formula & symmetry & system & functional & remark & result \\
\hline
ordered SnTe1.5S0.5 & #166 & - & MACE-MPA-0 (machine-learned potential) & - & C44 6.12 GPa; νH 0.363; longitudinal wave velocity of the polycrystalline aggregate 2.399 km/s; transverse sound velocity vt of the polycrystalline aggregate 1.113 km/s; elastic Debye temperature θD 118.2 K \\
Ni2MgGe & #225 & using the Ni2MgSn cell parameters & GGA-PBEsol & doubtful & C44 -45.71 GPa \\
Hg6S5Se & P3m1 & - & PET-MAD-S 1.6 (machine-learned potential) & - & C44 10.34 GPa; νH 0.389; longitudinal wave velocity of the polycrystalline aggregate 3.041 km/s; transverse sound velocity vt of the polycrystalline aggregate 1.295 km/s; elastic Debye temperature θD 145.7 K \\
ordered Cd0.4Zn0.6S0.6Se0.4 & #160 & - & MACE-MPA-0+D3(BJ) (machine-learned potential) & - & C44 8.53 GPa \\